Simulation summary

hexagonal Mn5Si3 (#193), (0001) surface by r2SCAN meta-GGA → E_surf 1.74 J m⁻²